SrTa4O11 (P6_322, no. 182)
functional: the Bethe-Salpeter equation (on r²SCAN's bands)
Bethe-Salpeter binding energy Eb of the first singlet exciton: 0.685 eV
exciton singlet–triplet splitting: 82.1 meV
oscillator strength of the first bright exciton along its strongest polarization direction: 3.5 per nm³
total oscillator strength f_tot of the first bright exciton: 1.15 per nm³
splitting between the lowest singlet and the first non-dark singlet: 0.000 meV
splitting between the lowest singlet and the lowest bright exciton: 62 meV

Zr2SnO6 (P-31m), gap: HSE06
functional: the Bethe-Salpeter equation (on r²SCAN's bands)
Bethe-Salpeter binding energy Eb of the first singlet exciton: 0.468 eV
splitting between the lowest singlet and the lowest bright exciton: 461 meV
splitting between the lowest singlet and the first non-dark singlet: 212 meV
exciton singlet–triplet splitting: 69.8 meV

Na2HgS2 (P2_1/c, no. 14)
functional: the Bethe-Salpeter equation (on r²SCAN's bands)
Bethe-Salpeter binding energy Eb of the first singlet exciton: 0.446 eV
splitting between the lowest singlet and the lowest bright exciton: 271 meV
splitting between the lowest singlet and the first non-dark singlet: 85 meV
total oscillator strength f_tot of the first bright exciton: 0.72 per nm³
oscillator strength of the first bright exciton along its strongest polarization direction: 2.2 per nm³
exciton singlet–triplet splitting: 262.0 meV

ZnMoO4 (zinc molybdate) (P2/c, no. 13)
functional: the Bethe-Salpeter equation (on r²SCAN's bands)
Bethe-Salpeter binding energy Eb of the first singlet exciton: 0.405 eV
exciton singlet–triplet splitting: 126.3 meV
oscillator strength of the first bright exciton along its strongest polarization direction: 1.6 per nm³
total oscillator strength f_tot of the first bright exciton: 0.54 per nm³
splitting between the lowest singlet and the first non-dark singlet: 0.000 meV
splitting between the lowest singlet and the lowest bright exciton: 0.000 meV